DFT results

FeRhPd in P4/nmm, (100) surface, 6.7 Å film by PBEsol → net moment 1.24 μB per atom